Simulation summary

compound & system & method & remark & Ru 3d5/2 core-level binding energy relative to E$_F$ (calibrated against one experimental peak) [eV] & ruthenium 3d5/2 core-electron binding energy shift (ΔCEBE) from the same level in the substrate [eV] \\
\hline
pristine Ru(0001) & surface Ru atom (bonded to H and 9 Ru; level with the adsorbate-free surface's top heavy atom; one of 2 alike) beside the adsorbed product of the step BH3 → BH2* + H*, 0.99 nm⁻² coverage & PBEsol ΔSCF on r2SCAN+rVV10 geometries & its lab check passed, but had no case like this; the product may have lower forms & 279.72 & -0.28 \\